DFT results

Q: What does HSE06 give for orthorhombic Ag2HgSnSe4 [Pmn21]?
A: The theoretical largest energy gap near the Fermi level is 0.440 eV and the theoretical highest occupied to lowest unoccupied eigenvalue gap is 0.440 eV.

Task: estimate the B1WC result for Te substituting for Se (next to 4 Ca) in BaCa2MgSe4 [Cmcm] (1 in 16).
Answer: theoretical largest energy gap near the Fermi level 2.703 eV and theoretical highest occupied to lowest unoccupied eigenvalue gap 2.703 eV

Q: What does r2SCAN+rVV10 give for β-Y2Si2O7 [C2/m]?
A: The theoretical largest energy gap near the Fermi level is 5.371 eV and the theoretical highest occupied to lowest unoccupied eigenvalue gap is 5.371 eV.

Task: estimate the HSE06 result for the neutral Lu vacancy (V_Lu) in a sheet of LuH2Br (simulation box of 32 atoms).
Answer: theoretical largest energy gap near the Fermi level 2.229 eV and theoretical highest occupied to lowest unoccupied eigenvalue gap 0.000 eV